When the (100) surface of eta2-AlCu (C2/m) (6.0 Å film) is calculated with revPBE, the DOS within ~0.2 eV of E_F is 0.409 states/eV per atom. When a (010) slab of RhSi (ca. 9 Å thick, outermost rhodium exchanged for iridium) is calculated with DFT (LDA), the DOS within ~0.2 eV of E_F is 0.292 states/eV per atom. When substitutional Sn on the As site (SnAs) (site 2 of 3) in InAlPAs (Pm) (1 out of 6) is calculated with PET-OMat-S (machine-learned potential), the substitution energy is 1.8 eV. We ran DFT (LDA) on a neutral Ga vacancy defect (VGa) in InGaS2 (P-6m2) (supercell size: 32 atoms) (remark: doubtful) and found that its net magnetic moment of the simulation cell (spin only) is 0.347 μB and its maximum atom-resolved spin moment is 0.025 μB.